First-principles data

Within r²SCAN, interstitial H paired with F sitting off-centre in the Mo vacancy in Mo (#229) (108-site supercell, 2.33 Å apart, sharing 2 host neighbours, F beside 5 Mo, H beside 4 Mo) is found to have a nearest H–Mo separation of 1.85 Å.